First-principles data

We ran vdW-DF-cx on cubic PbMn₃ (Fm3̄m, no. 225) (using the Mn₃Ge cell parameters) (remark: doubtful) and found that its D(E) averaged from about 0.2 eV below to about 0.2 eV above EF is 0.762 states/eV per atom, its average electron speed at the Fermi level is 1.904 10⁵ m/s, its electron spin polarization in an energy window around EF is 87.19 % and its maximum spin magnetic moment on a single atom is 2.816 μ_B. When hexagonal Mo₃VN₄ (P6̄m2, no. 187) (under +3.6% shear between [0001] and [11̄00]) is calculated with r2SCAN (remark: doubtful), the electron-phonon coupling constant λ is 0.973 and the electronic MFP λe (T = 300 K) is 3.268 nm. We ran r2SCAN on trigonal Al₂CaSiGeO₈ (P3, no. 143) and found that its V/N is 13.2 A^3/atom. When hexagonal Cr₃Ta₄ (P6/mmm, no. 191) (+3.6% [0001] uniaxial strain) is calculated with r2SCAN, the average lateral strain is -0.803 %. When ZrPd3Au2 (Cmmm) (+1% biaxial strain in the (001) plane) is calculated with PBEsol, the V/N is 16.2 A^3/atom. We ran PBEsol on cubic CaNaSb (F4̄3m, no. 216) and found that its ΔHf is -0.76 eV/atom. When tetragonal ordered Mg₀.₅Zn₀.₅SiAs₂ (I4̄, no. 82) is calculated with HSE06, the calculated energy gap is 1.81 eV. We ran r2SCAN on L21 MnCo₂Sb (at 6 GPa) and found that its a-axis length is 5.912 angstrom, its density is 9.467 g cm⁻³, its average nearest-neighbor distance ⟨dNN⟩ is 2.560 angstrom, its distance from cobalt to the closest atom in its first coordination shell is 2.560 angstrom, its longest Co bond length in the first coordination shell is 2.560 angstrom and its ΔV/V0 is -3.042 %. When monoclinic ordered Ba₀.₅Sr₁.₅MgP₂ (Cm, no. 8) is calculated with r2SCAN, the calculated energy gap is 1.54 eV. When baddeleyite-type TiO2 (P21/c) (+3% biaxial strain in the (001) plane) is calculated with HSE06 (remark: doubtful: it relaxed to a cell whose proportions differ from the given one's by over 8%), the calculated direct band gap is 4.310 eV, the elastic strain energy is -13.50 meV/atom and the average in-plane stress (tensile positive) is -3.740 GPa. In the lab, unstrained TiO2 (anatase, I41/amd) shows a smallest direct gap of 3.5 eV. We ran r2SCAN on tetragonal NiZrSi₂ (P4/nmm, no. 129) (using the TiNiSi₂ cell parameters) and found that its ab-plane electron-phonon resistivity at 300 K is 14.47 micro-ohm cm, its phonon contribution to the c-axis resistivity at 300 K is 25.80 micro-ohm cm, its electron-phonon coupling constant λ is 0.258 and its electronic MFP λe (T = 300 K) is 8.522 nm. When CuZnGa (P-62m) is calculated with PET-OMat-S (machine-learned potential), the ΔHf is -0.02 eV/atom. We ran r2SCAN on trigonal Hf₂YN₃ (P3̄m1, no. 164) and found that its a-axis length is 3.263 angstrom, its cell parameter along the c axis is 8.086 angstrom, its density is 10.87 g cm⁻³, its average nearest-neighbor distance ⟨dNN⟩ is 2.280 angstrom, its distance from hafnium to the closest atom in its first coordination shell is 2.241 angstrom and its longest Hf bond length in the first coordination shell is 2.294 angstrom. We ran vdW-DF on tetragonal ordered In₀.₂₅Ga₀.₂₅Al₀.₅N (P4̄2m, no. 111) (+1% isotropic strain within the (001) plane) and found that its V/N is 12.7 A^3/atom. We ran LDA on orthorhombic BiInCdMg (Pmmm, no. 47) and found that its D(E) averaged from about 0.2 eV below to about 0.2 eV above EF is 0.402 states/eV per atom and its average electron speed at the Fermi level is 9.602 10⁵ m/s. We ran r2SCAN on monoclinic ordered Ga₀.₂₅Al₀.₇₅As₀.₅P₀.₂₅Sb₀.₂₅ (Pm, no. 6) (remark: without LO-TO splitting) and found that its maximum zone-center phonon frequency (no LO-TO splitting) is 409 cm-1. We ran PBEsol on rhombohedral Rh₂BaSi (R3̄m, no. 166) and found that its Debye temperature from elastic constants is 221.7 K. When triclinic BiLi₂RbBr₃Cl₃ (P1, no. 1) (+0.5% isotropic strain within the (100) plane) is calculated with PBEsol, the calculated direct band gap is 3.592 eV. When tetragonal ordered ZnS₀.₂₅Se₀.₂₅Te₀.₅ (I4̄2m, no. 121) is calculated with r2SCAN, the V/N is 24.7 A^3/atom. We ran HSE06+D3(BJ) on monoclinic GeBiTe₂Se (C2, no. 5) (+0.5% isotropic strain within the (001) plane) and found that its calculated direct band gap is 0.442 eV, its elastic strain energy is 0.372 meV/atom and its average in-plane stress (tensile positive) is 0.397 GPa. When Ir2CoNi (C2/m) (+1.5% uniaxial strain along [100], other dimensions held) is calculated with PBEsol, the D(E) averaged from about 0.2 eV below to about 0.2 eV above EF is 1.368 states/eV per atom, the average electron speed at the Fermi level is 3.254 10⁵ m/s, the electron spin polarization in an energy window around EF is -12.17 %, the maximum spin magnetic moment on a single atom is 1.584 μ_B, the elastic strain energy is 4.341 meV/atom and the longitudinal stress in uniaxial tension (+) or compression (−) is 7.216 GPa. We ran PET-MAD-S 1.6 (machine-learned potential) on tetragonal HgCsF (P4/nmm, no. 129) and found that its ΔHf is -1.84 eV/atom. When hexagonal CuLaAs (P6₃/mmc, no. 194) is calculated with HISS, the c33 is 136.7 GPa, the c44 is 61.38 GPa, the νH is 0.226, the polycrystalline longitudinal elastic wave velocity vl is 4.939 km/s, the transverse sound velocity vt of the polycrystalline aggregate is 2.938 km/s and the Debye temperature from elastic constants is 348.4 K. When hexagonal SnCr₃Ge₂ (P6/mmm, no. 191) is calculated with PBEsol, the calculated energy gap is 0.00 eV.